crystal	symmetry	system	functional	E_surf [J m-2]
GaP3O9	P21/c	(010) surface, ending in O over PO	r²SCAN	0.41
Y-Hf-Ru compound YHfRu₂	No. 123	(001) slab, outermost layer a half-occupied layer of Y, subsurface Ru	r²SCAN	2.06
EuNi2P4	Fddd	(010) surface, ending in 2 P over EuNi2	r²SCAN	1.11
Ba-Mg-Pt compound BaMg₂Pt₂	No. 139	(103) slab, outermost layer Mg, subsurface Pt	r²SCAN	0.83